Al7 As4 Ga1 Sb4 (space group R3m)
functional: HSE06 hybrid DFT
calculated largest energy gap near the Fermi level: 1.135 eV
calculated E_LUMO − E_HOMO: 1.135 eV

Fe5Co3 (space group I4/mmm), (100) surface, 4.0 Å film
functional: WC
DOS within ~0.2 eV of EF: 0.890 states/eV per atom
max. atomic spin moment ms: 2.734 μ_B

Cd2OSe (space group Cmc21), (100) surface, 7.5 Å film
functional: r2SCAN+D3(BJ)-ATM
conduction band minimum below the vacuum level: 4.46 eV

Sr₃Ni₄Sb₄ (strontium nickel antimonide) (space group I-42m), neutral Ni antisite on the Sb site (Ni_{Sb}), 33-atom host supercell, chemical potentials taken from the elemental phases
functional: HSE06 hybrid DFT
remark: doubtful: it includes the strain energy of another functional's geometry
formation enthalpy: 2.65 eV

4H-SnS₂, I-for-S substitution (I_{S}) (site 2 of 2), 1 out of 16
functional: HSE06+D3(BJ)
ΔE_sub: 0.79 eV

intermetallic Ru₂CuAl₃(100) surface (space group P4/nmm), 6.3 Å thick layer
functional: DFT-LDA
DOS within ~0.2 eV of EF: 0.498 states/eV per atom

Zr₆BiSb (zirconium bismuth antimonide) (space group Pm-3)
functional: r2SCAN-L
DOS within ~0.4 eV of EF: 1.322 states/eV per atom

Pd2Te2SeS (space group P21)
functional: BEEF-vdW
remark: doubtful: it includes the strain energy of another functional's geometry
formation energy per atom: -0.14 eV/atom

ordered Cd₀.₅Zn₀.₅O (space group P3m1)
functional: SevenNet-l3i5+D3(BJ) (machine-learned potential)
formation energy per atom: -1.18 eV/atom

ordered ZrSb₀.₅P₀.₅ (space group P6₃/mmc)
functional: HSE06 hybrid DFT
DOS within ~0.2 eV of EF: 0.199 states/eV per atom

Pt₃Sb₂ (platinum antimonide) (space group Ibam), (110) surface, 11.1 Å thick layer
functional: HSE06 hybrid DFT
remark: doubtful: it includes the strain energy of another functional's geometry
surface energy: 1.43 J m⁻²

Ca2Ni4PAs3 (space group C222), Sb substituting for As (4-fold site), 1 in 9
functional: DFT-LDA
DOS within ~0.4 eV of EF: 0.556 states/eV per atom